Calculated properties

At the ωB97X-D3(BJ) level, gaseous SnF4(OH2)⁻ (doublet, in loosely held pieces, anion of: aquatetrafluorotin) shows a minimum Sn-F distance of 1.945 angstrom and a r(Sn-O) of 3.867 angstrom.
At the PBE0-D3(BJ) level, gaseous SnF4(SMe2) shows a shortest Sn-F bond length (center to ligand) of 1.894 angstrom, a largest Sn-F separation between central Sn and a ligand F of 1.914 angstrom, a Sn-S bond length (central atom to ligand) of 2.619 angstrom, an IAO partial charge of the central Sn atom of 2.04 e and a central-atom Sn charge from Bader charge analysis of 2.64 e.